Simulation summary

We ran RPBE//rev-vdW-DF2 on the reaction HCl* → Cl* + H* on Si-terminated CoSi2(111) precovered with 16.1 Si per nm² (1.12 nm² cell) and found that its Ea from the adsorbed reactant is 0.41 eV, its reverse activation barrier from the separately adsorbed products is 1.71 eV, its ETS − E(gas-phase reactant) is 0.45 eV and its transition-state energy relative to that on the clean surface, both referenced to the gas phase is 0.08 eV.

When the reaction Rh(acac)(cod)* → Rh(acac)* + cod* on Rh(211) (acac: acetylacetonate, cod: 1,5-cyclooctadiene) is calculated with optB88-vdW//rev-vdW-DF2 (remark: the same calculation in rev-vdW-DF2 missed its lab check; only an estimate, as no saddle converged), the Ea from the adsorbed reactant is 1.21 eV and the ETS − E(gas-phase reactant) is -1.81 eV.

When the H-elimination step cyclo[CH₂CH₂CH₂CH₂CH₂]* → cyclo[CH₂CH₂CH₂CH₂CH]* + H* on an Mo(110) slab is calculated with RPBE//rev-vdW-DF2 (remark: the reactant is unbound in this method, so this means little), the Ea from the adsorbed reactant is 0.93 eV.

When the reaction ScCp2Cl* → ScCpCl* + (Cp)* on Al/Sc-terminated Al3Sc(111) is calculated with rev-vdW-DF2 (remark: this method missed its lab check; DFT didn't follow the whole path), the Ea from the adsorbed reactant is 0.22 eV and the ETS − E(gas-phase reactant) is -1.17 eV.